DFT results

We ran PBEsol on the Se_{Te} defect (6-fold site) in Nb₃Te₄ (P6₃/m) (1/16 substitution) and found that its electronic DOS in a window of about ±0.4 eV centered on the Fermi energy is 0.416 states/eV per atom.
When YZr₁₁Ti₁₂Ir₁₂ (Cm) is calculated with MS-B86bl, the electronic DOS in a window of about ±0.4 eV centered on the Fermi energy is 0.755 states/eV per atom.